First-principles data

YHf2Al4 intermetallic (I4/mmm), (001) biaxial strain, ε = -0.8% by r²SCAN (remark: doubtful: the average over energy may be far from the value at the Fermi level itself, and can even change the other way) => electronic density of states near the Fermi level (within about 0.2 eV) 0.691 states/eV per atom
Ni2CuAl3 intermetallic (P3m1) by r²SCAN => electronic density of states near the Fermi level (within about 0.2 eV) 0.423 states/eV per atom, Hill shear modulus 59.72 GPa, VRH Young's modulus 156.6 GPa, elastic stiffness c11 207.7 GPa, elastic stiffness c12 108.8 GPa, elastic stiffness c13 78.54 GPa